| formula | space group | system | method | median phonon MFP for thermal transport [nm] | v_median of heat-carrying phonons [km s⁻¹] | median τ of heat-carrying phonons [ps] |
|---|---|---|---|---|---|---|
| SrAl2Ge2O8 | P-3 | at 600 K | r²SCAN | 9.6 | 2.7 | 3.4 |
| Ba3NiSn2O9 | P-3m1 | at 600 K | r2SCAN+U | 11 | 3.0 | 3.2 |
| ε-nickel nitride | - | temperature: 300 K | r²SCAN | 11 | 2.5 | 5.3 |
| C2 Mg1 Mn1 O6 | R-3, No. 148 | temperature: 300 K | r2SCAN+U | 18 | 3.5 | 4.8 |
| HfS2 | Fd-3m | at 300 K | r²SCAN | 80 | 2.0 | 34 |
| Mn5Si3-type Zr5Si3 | P63/mcm, No. 193 | temperature: 300 K | r²SCAN | 100 | 3.6 | 31 |
| α-ZrSi | Pnma | at 300 K | r²SCAN | 120 | 3.9 | 27 |
| spinel Y2CdSe4 | - | temperature: 600 K | r2SCAN+rVV10 | 45 | 2.0 | 20 |
| Al2 O11 Se4 | Pc, No. 7 | temperature: 300 K | r²SCAN | 69 | 2.8 | 20 |
| Cr1 O5 Sb1 | C2/c, No. 15 | temperature: 300 K | r2SCAN+U | 48 | 3.0 | 14 |
| Ca2 O6 Sn1 V1 | P21/c, No. 14 | temperature: 600 K | r2SCAN+U | 13 | 3.7 | 3.3 |
| Al1 In1 Se4 Zn1 | I-4, No. 82 | temperature: 600 K | r2SCAN+rVV10 | 43 | 2.1 | 20 |
| Mn1 O8 Pt3 | R-3m, No. 166 | temperature: 300 K | r2SCAN+rVV10 | 190 | 3.5 | 43 |
| Ba1 Fe4 O7 | P63/m, No. 176 | temperature: 600 K | r2SCAN+U | 16 | 3.0 | 5.8 |
| Cu3 Ho3 Sb4 | I-43d, No. 220 | temperature: 600 K | r²SCAN | 17 | 2.2 | 7.6 |
| Ba1 Ca1 Sn1 | P4/nmm, No. 129 | temperature: 300 K | r²SCAN | 14 | 1.8 | 9.5 |
| PbO2 | I41/amd | at 300 K | r²SCAN | 13 | 2.1 | 5.5 |
| wurtzite-stannite copper zinc germanium sulfide | Pmn21, No. 31 | temperature: 300 K | r²SCAN | 170 | 2.6 | 59 |
| Mg1 O6 Si2 Zn1 | C2/c, No. 15 | temperature: 300 K | r²SCAN | 34 | 3.7 | 8.3 |
| Ge1 Mn1 O1 | Imm2, No. 44 | temperature: 300 K | r²SCAN | 5.7 | 2.4 | 2.4 |
| O3 Pt1 Zn1 | R-3, No. 148 | temperature: 300 K | r²SCAN | 60 | 2.8 | 19 |
| ScWN3 | P21/m | at 600 K | r²SCAN | 16 | 3.0 | 5.5 |
| Cr1 P1 S2 Se2 | C2/m, No. 12 | temperature: 300 K | r2SCAN+rVV10 | 82 | 2.5 | 32 |
| In1 Li1 O8 Rh4 | F-43m, No. 216 | temperature: 600 K | r²SCAN | 49 | 3.0 | 15 |